Q: What does r²SCAN give for a V(O)⁰ center (6-fold site) in Cu1 Mg1 O2 [No. 67] (32-atom supercell, elemental reference states)?
A: The formation energy E_f is 4.17 eV.

Task: estimate the PET-OMat-S (machine-learned potential) result for a (101̄0)-oriented Co1 Rh5 surface [No. 164] (9.2 Å thick film).
Answer: surface energy 2.26 J/m^2

Task: estimate the r²SCAN result for an As(Se) center (site 2 of 3) in a sheet of Pt1 S1 Se1 (1 in every 9 substituted) (remark: doubtful).
Answer: work function Φ 5.64 eV

Q: What does HSE06 give for a Liᵢ⁰ center in Bi1 O3 Sr1 [No. 146] (30-atom supercell, elemental reference states) (remark: doubtful: it includes the strain energy of another functional's geometry)?
A: The formation energy E_f is -1.29 eV.